DFT results

## cleavage of the TaCl3–F bond in gas-phase TaFCl3
B2GP-PLYP-D3(BJ)//ωB97X-D3(BJ) results
remark: not checked against measurements; a ground state's spin is unsure
ΔE_diss(0 K): 5.86 eV

## the gas-phase dissociation HfClBr2 → HfClBr + Br
PBE0-D3(BJ)//ωB97X-D3(BJ) results
remark: not checked against measurements
ΔE_diss(0 K): 4.56 eV

## I–F bond in gas-phase IF
ωB97M-V//ωB97X-D3(BJ) results
remark: not checked against measurements
ΔE_diss(0 K): 2.65 eV

## loss of one Zr atom from Zr(OH) to give OH in the gas phase
ωB97M-V//ωB97X-D3(BJ) results
remark: not checked against measurements; an atom's spin-orbit lowering may be too small
ΔE_diss(0 K): 5.18 eV